{"compound": "Br₆CCs₇N", "space_group": "R3", "method": "HSE06", "scattering efficiency of the strongest Raman line above 50 cm⁻¹ in HSE06 [10⁻⁹ per cm and steradian]": 14.6, "scattering efficiency of all the Raman lines above 50 cm⁻¹, longitudinal ones aside, in HSE06 [10⁻⁹ per cm and steradian]": 68.8, "share of the strongest Raman line in the spectrum's area, in HSE06 [%]": 21, "highest vibration at Γ, without the longitudinal shift, in HSE06 [cm⁻¹]": 2170}